DFT results

| Compound | Space group | Case | Method | Charge-state transition level (-1/0) referenced to the VBM [eV] | Charge-state transition level (-1/0) under the CBM [eV] |
|---|---|---|---|---|---|
| BaMg5As4 | P-3m1 | K on Ba's site | DFT-HSE06 | 0.01 | 1.37 |